DFT results

compound & space group & method & volume [Å³/atom] \\
\hline
InAl3P2As2 & Amm2 & PET-OMat-S+D3(BJ) (machine-learned potential) & 23 \\